Calculated properties

Formula & Symmetry & Functional & Remark & Result \\
\hline
trigonal nickel tin iridium telluride Ni3Sn2Ir4Te6 & P-3m1 & r2SCAN+rVV10 & the magnetic order is undecided & maximum local magnetic moment 0.26 μB; magnetization 0.00 T; absolute spin polarisation at the Fermi level 0.00 %; lowest energy among non-FM spin configurations, referenced to FM -1 meV per magnetic atom \\
triclinic silver chromium fluoride AgCr2F7 & P-1 & r²SCAN & - & maximum local magnetic moment 2.38 μB; magnetization 0.00 T; lowest energy among non-FM spin configurations, referenced to FM -10 meV per magnetic atom \\
orthorhombic sodium bismuth copper oxide Na2BiCu4O8 & Ibam & r²SCAN & - & maximum local magnetic moment 0.20 μB; magnetization 0.00 T; absolute spin polarisation at the Fermi level 0.00 %; lowest energy among non-FM spin configurations, referenced to FM -4.6 meV per magnetic atom \\
triclinic Nd3Cu2Sc(SO4)4(TeO3)4 & P1 & r2SCAN+U & 4f moments left out & maximum local magnetic moment 0.72 μB; magnetization 0.00 T; lowest energy among non-FM spin configurations, referenced to FM -2 meV per magnetic atom \\